Simulation summary

Calculations on cubic Ti<sub>6</sub>IrIn (space group Pm-3) with r2SCAN meta-GGA yield an E<sub>form</sub> of -0.36 eV atom⁻¹.
Calculations on rhombohedral Tl<sub>2</sub>MgO<sub>2</sub> (space group R-3m) with rev-vdW-DF2 yield an E<sub>form</sub> of -1.44 eV atom⁻¹.